{"compound": "Hf₂Cd", "space_group": "I4/mmm", "system": "(101) surface, Cd termination above Hf", "method": "r²SCAN", "work function φ [eV]": 4.13}
{"compound": "Ca₃TaO₆", "space_group": "R3̄", "system": "(213̄1) surface, 2 O termination above Ta", "method": "r²SCAN", "work function φ [eV]": 6.84}
{"compound": "BaCu₉Ge₄", "space_group": "I4/mcm", "system": "(110) surface, half a layer of Ba termination above CuGe", "method": "r²SCAN", "work function φ [eV]": 3.01}
{"compound": "La3Ru4Sn13", "space_group": "Pm-3n", "system": "(111) surface, ending in 3 Sn over Sn and 3 Sn", "method": "r²SCAN", "work function φ [eV]": 4.09}
{"compound": "D03 triiron aluminide", "system": "(111) surface, half a layer of Fe termination above Fe and Fe", "method": "r²SCAN", "work function φ [eV]": 3.92}
{"compound": "Mg₃In", "space_group": "P6₃/mmc", "system": "(101̄0) surface, MgIn termination above 2 Mg", "method": "r²SCAN", "work function φ [eV]": 3.91}
{"compound": "Pd₈Ge", "space_group": "I4/mmm", "system": "(110) surface, Pd₂Ge termination above 3 Pd", "method": "r²SCAN", "work function φ [eV]": 4.70}
{"compound": "Gd₂CoGe₂", "space_group": "C2/m", "system": "(100) surface, half a layer of Gd₂Ge₂ termination above Ge", "method": "r²SCAN", "work function φ [eV]": 3.39}
{"compound": "CaCu5-type LaCu₅", "system": "(101̄0) surface, Cu termination above 2 Cu", "method": "r²SCAN", "work function φ [eV]": 4.33}
{"compound": "La₂Ni₂Zn₃Al", "space_group": "Cm", "system": "(001) surface, Zn termination above LaNi", "method": "r²SCAN", "work function φ [eV]": 3.93}
{"compound": "L12 ScRh₃", "system": "(110) surface, 2 Rh termination above ScRh", "method": "r²SCAN", "work function φ [eV]": 4.36}
{"compound": "Zr₃Fe", "space_group": "C2/m", "system": "(100) surface, Zr termination above 2 Zr", "method": "r²SCAN", "work function φ [eV]": 3.69}
{"compound": "Ca₄ScZn₅", "space_group": "P4/mmm", "system": "(110) surface, Ca₄ScZn₅ termination above Ca₄ScZn₅", "method": "r²SCAN", "work function φ [eV]": 3.20}
{"compound": "Sr₃Ru₄Ga₄", "space_group": "I4̄3m", "system": "(211) surface, half a layer of Ga termination above SrRuGa", "method": "r²SCAN", "work function φ [eV]": 3.41}
{"compound": "ScCuSi", "space_group": "P6̄2m", "system": "(112̄1) surface, CuSi termination above Sc", "method": "r²SCAN", "work function φ [eV]": 3.88}
{"compound": "Co₂Ni₇", "space_group": "P3̄1m", "system": "(0001) surface, 3 Ni termination above Co₂Ni", "method": "r²SCAN", "work function φ [eV]": 4.85}